Simulation summary

r2SCAN run on Ga₂O₃ with an amorphous structure, O atom (bonded to 3 Ga; 3.53 Å from the defect) at an O vacancy (charge 0; the missing O was bonded to 3 Ga; nearest metals Ga at 1.6 Å, Ga at 1.6 Å, Ga at 3.0 Å, Ga at 3.1 Å and Ga at 3.8 Å) (remark: not checked against measurements; a learned potential made the glass; with the core hole its sign may differ) finished: initial-state O 1s core-level binding energy shift relative to the O average in the defect-free film = 0.16 eV, change in the atom's initial-state O 1s binding energy on introducing the defect = 0.14 eV
r2SCAN run on a-InZnO (In:Zn = 1:3), O atom (bonded to 2 In and 2 Zn; 3.90 Å from the defect) at an O vacancy holding two H (charge 0; as two H on metals; the missing O was bonded to 1 In and 3 Zn; nearest metals Zn at 2.1 Å, Zn at 2.1 Å, Zn at 2.3 Å, In at 2.3 Å and Zn at 3.2 Å) (remark: not checked against measurements; a learned potential made the glass; with the core hole its sign may differ) finished: initial-state O 1s core-level binding energy shift relative to the O average in the defect-free film = -0.05 eV, change in the atom's initial-state O 1s binding energy on introducing the defect = -0.04 eV
r2SCAN run on amorphous mixed oxide of indium, gallium and zinc in the atomic proportions 5:1:3, O atom (bonded to 1 In and 3 Zn; 2.58 Å from the defect) at interstitial H (charge -1; as H on metal; nearest metals Zn at 1.7 Å, In at 1.9 Å, In at 2.9 Å, Zn at 3.1 Å and In at 3.5 Å) (remark: not checked against measurements; a learned potential made the glass; usually not the lowest form at this charge; includes a lasting rearrangement of the glass; without the cell's charged background, about 0.2 eV higher per unit of positive charge; with the core hole its sign may differ) finished: initial-state O 1s core-level binding energy shift relative to the O average in the defect-free film = -0.16 eV, change in the atom's initial-state O 1s binding energy on introducing the defect = -0.06 eV
PBEsol on r²SCAN geometries run on amorphous Al₂O₃ sandwiched between two W(110) electrodes, model's only O atom bonded to two W and one Al in the amorphous Al2O3 in a stack (remark: atoms' shifts narrowly missed their lab check; one small model of the interface; the stack has a lower, rebuilt form; the shift's zero is unsure by a few tenths of an eV) finished: initial-state O 1s binding-energy shift (relative to the mean line 3 to 5.5 Å from the metal in the amorphous Al2O3) = 0.39 eV